Computed values

## Ni2 Sb1 Sn1 (space group P-6m2), +1.5% biaxial strain in the (11-20) plane
GGA-PBEsol results
reflectance at 589 nm: 54.92 %
n(589 nm): 2.519
k (589 nm): 3.157
n(193 nm): 1.131
k (193 nm): 2.153

## MnRhAsO (space group Pmmn), spins up-up-down-down
GAM results
density of states within about 0.4 eV of the Fermi energy: 0.331 states/eV per atom
maximum site-projected spin moment: 4.311 μB
ΔE vs. the calculation with initially parallel spins: 48.85 meV per Mn atom

## gold(III) chloride (space group P21/c), at 4 GPa
r2SCAN+D3(BJ) results
effective mass of electrons: 2.22 m₀

## Ti1 V5 (space group Cmmm)
rev-vdW-DF2 results
density of states within about 0.2 eV of the Fermi energy: 1.761 states/eV per atom

## Al1 Co1 Nb1 Ni1 (space group F-43m)
GGA-PBEsol results
remark: doubtful
maximum site-projected spin moment: 0.335 μB

## Au2 Ni3 Pd1 Ta2 (space group Ibam), Ibam order with 50% unlike pairs
GGA-PBEsol results
volume per atom: 14 A^3/atom

## chalcopyrite zinc tin antimonide, +1.6% uniaxial strain along [110]
GGA-PBEsol results
strain energy per atom: 1.555 meV atom⁻¹
σ_uniaxial (tensile > 0): 1.015 GPa

## Si1 V5 (space group Cmmm)
GGA-PBEsol results
ΔHf: -0.3 eV atom⁻¹

## Li2 Pb1 S2 Se2 Sn1 (space group P2), P2 order with 44% unlike pairs
PET-OMat-S (machine-learned potential) results
remark: doubtful
maximum zone-centre vibrational frequency of the computational cell: 364.8 cm⁻¹
relative energy E_rel (reference: C2 ordering): 5.646 meV atom⁻¹

## Mg1 Pb1 S2 (space group Pmmn), on the lattice of BaMgS2
HSEsol results
computed minimum direct band gap: 2.491 eV

## As2 Ni1 Sr1 Ta1 (space group I-4m2)
GGA-PBEsol results
ΔHf: -0.6 eV atom⁻¹

## MgNi2Ga (space group P4/mmm)
SOGGA results
volume per atom: 13 A^3/atom

## Ga1 Se1 Te1 (space group P1)
r²SCAN results
remark: without LO-TO splitting
highest-frequency Γ mode without LO–TO splitting: 244 cm⁻¹

## Hf1 O8 Ta2 V1 (space group C222), at 6 GPa
HSE results
computed VBM–CBM gap: 0.0 eV

## Fe5CoPd4 (space group Cmmm)
GGA-PBEsol results
magnetization M: 1.7 μB/atom

## C6H8N2O2 (space group P21/c), at 4 GPa
rVV10 results
direction-averaged hole mass mh (harmonic mean): 2.101 m₀

## BeZn3SeTe3 (space group Amm2)
GGA-PBEsol results
effective mass of electrons: 0.12 m₀

## CoNi5Cu4 (space group P4/mmm)
r²SCAN results
remark: doubtful
spin polarisation in the vicinity of the Fermi level: -51.72 %

## Ca1 La1 Mg6 (space group P-6m2)
BEEF-vdW results
ΔHf: -0.1 eV atom⁻¹

## Co1 Fe2 Pd3 (space group P2/m)
EAM (force field) results
remark: without LO-TO splitting
highest-frequency Γ mode without LO–TO splitting: 250 cm⁻¹

## Gd1 H1 O1 (space group R-3m), +3% biaxial strain in the (0001) plane, other dimensions held
PBEsol+SOC results
computed VBM–CBM gap: 1.8 eV

## Cd2SSe (space group P3m1), +3.38% shear strain between [11-20] and [1-100]
r²SCAN results
mean nearest-neighbor separation: 2.584 Å
shortest S nearest-neighbour distance: 2.550 Å
distance from sulfur to the furthest atom in its first coordination sphere: 2.580 Å

## Al2 B1 In3 Sb6 (space group Pmm2)
PET-MAD-S 1.6 (machine-learned potential) results
ΔHf: -0.1 eV atom⁻¹

## Co1 Nb1 Rh2 (space group Ama2)
GGA-PBEsol results
density of states within about 0.2 eV of the Fermi energy: 0.764 states/eV per atom
Voigt–Reuss–Hill shear modulus: 137.3 GPa
E_VRH: 352.8 GPa
VRH Poisson's ratio: 0.285
polycrystalline P-wave velocity: 6.426 km s⁻¹
transverse acoustic velocity vT in polycrystalline form: 3.523 km s⁻¹

## dihafnium nitride (space group I41/amd)
r²SCAN results
volume per atom: 15 A^3/atom

## Co1 Ni2 Ru1 (space group Imm2)
MVS results
magnetization M: 1.1 μB/atom

## Au2 Hg2 La1 (space group I4/mmm)
AM05 results
density of states within about 0.2 eV of the Fermi energy: 0.463 states/eV per atom

## La2 Li1 Mg1 Ru2 Si4 (space group C222), -1.5% biaxial strain in the (001) plane
r²SCAN results
distance from magnesium to the furthest atom in its first coordination sphere: 2.531 Å
out-of-plane strain normal to (001): 1.303 %

## Ba2 O9 Pb1 Zr3 (space group C2), +3.6% biaxial strain in the (100) plane, other dimensions held
DFT-LDA results
computed minimum direct band gap: 3.377 eV

## Ba1 Cr1 Li2 O4 (space group I-42m)
LC-ωPBE results
magnetization M: 0.2 μB/atom

## Ag3 Sc3 Te8 V1 (space group R-3m), at 3 GPa
r²SCAN results
magnetization M: 0.1 μB/atom

## shcherbinaite (vanadium pentoxide), +2.25% shear strain between [010] and [001]
PET-OMAD-S (machine-learned potential) results
strain energy per atom: 0.602 meV atom⁻¹
shear stress τ: 0.640 GPa